Simulation summary

## YNi12 (space group I4/mmm)
r2SCAN results
per-atom electron population of the occupied Y(4d) states: 2.3
occupied Y 4d band center relative to the Fermi level: -3.08 eV
per-atom electron population of the occupied Ni(3d) states: 8.8
occupied Ni 3d band center relative to the Fermi level: -2.25 eV

## C4H6N6O6 (space group P-1)
r2SCAN+rVV10 results
per-atom electron population of the occupied C(2p) states: 2.4
barycentre of the filled part of the C 2p band referenced to the valence band edge Ev: -5.04 eV
per-atom electron population of the occupied H(1s) states: 0.4
barycentre of the filled part of the H 1s band referenced to the valence band edge Ev: -7.02 eV
per-atom electron population of the occupied O(2p) states: 4.6
barycentre of the filled part of the O 2p band referenced to the valence band edge Ev: -3.29 eV

## Sr2Pd6Bi (space group C2/m)
r2SCAN results
per-atom electron population of the occupied Pd(4d) states: 9.5
occupied Pd 4d band center relative to the Fermi level: -2.61 eV
per-atom electron population of the occupied Bi(6s) states: 1.7
occupied Bi 6s band center relative to the Fermi level: -11.73 eV
per-atom electron population of the occupied Bi(6p) states: 3.4
occupied Bi 6p band center relative to the Fermi level: -3.76 eV

## BaPdGa (space group C2/m)
r2SCAN results
per-atom electron population of the occupied Ba(5p) states: 6.0
occupied Ba 5p band center relative to the Fermi level: -13.95 eV
per-atom electron population of the occupied Pd(4d) states: 9.4
occupied Pd 4d band center relative to the Fermi level: -3.14 eV
per-atom electron population of the occupied Ga(4s) states: 1.5
occupied Ga 4s band center relative to the Fermi level: -6.00 eV

## Rb3ThF7 (space group Cm)
r2SCAN results
per-atom electron population of the occupied Rb(4p) states: 6.0
barycentre of the filled part of the Rb 4p band referenced to the valence band edge Ev: -6.60 eV
per-atom electron population of the occupied Th(6d) states: 1.1
barycentre of the filled part of the Th 6d band referenced to the valence band edge Ev: -1.58 eV
per-atom electron population of the occupied Th(5f) states: 0.6
barycentre of the filled part of the Th 5f band referenced to the valence band edge Ev: -0.75 eV

## Hf2ZrBi (space group P4/mmm)
r2SCAN results
per-atom electron population of the occupied Bi(6p) states: 3.6
occupied Bi 6p band center relative to the Fermi level: -3.53 eV

## CsTl2Bi (space group Pmmn)
r2SCAN+rVV10 results
per-atom electron population of the occupied Cs(5p) states: 5.9
occupied Cs 5p band center relative to the Fermi level: -10.13 eV
per-atom electron population of the occupied Tl(6s) states: 1.7
occupied Tl 6s band center relative to the Fermi level: -6.08 eV
per-atom electron population of the occupied Tl(6p) states: 1.5
per-atom electron population of the occupied Bi(6s) states: 1.7

## Ag2CuCoF6 (space group P21/c)
r2SCAN+U results
per-atom electron population of the occupied F(2p) states: 5.7
barycentre of the filled part of the F 2p band referenced to the valence band edge Ev: -4.78 eV

## Li2Pd3Al (space group P-3m1)
r2SCAN results
per-atom electron population of the occupied Pd(4d) states: 9.5
occupied Pd 4d band center relative to the Fermi level: -3.29 eV
per-atom electron population of the occupied Al(3p) states: 2.2
occupied Al 3p band center relative to the Fermi level: -3.54 eV

## La2ZrAu3Al4 (space group P-4m2)
r2SCAN results
per-atom electron population of the occupied Au(5d) states: 9.5
occupied Au 5d band center relative to the Fermi level: -5.34 eV
per-atom electron population of the occupied Al(3p) states: 2.3
occupied Al 3p band center relative to the Fermi level: -2.56 eV

## Mg4Zn3Sb2O12 (space group C2/c)
r2SCAN results
per-atom electron population of the occupied O(2p) states: 5.3
barycentre of the filled part of the O 2p band referenced to the valence band edge Ev: -2.49 eV

## Mn5Si (space group Cmmm)
r2SCAN results
per-atom electron population of the occupied Mn(3d) states: 5.7
occupied Mn 3d band center relative to the Fermi level: -2.87 eV
per-atom electron population of the occupied Si(3p) states: 3.4
occupied Si 3p band center relative to the Fermi level: -4.10 eV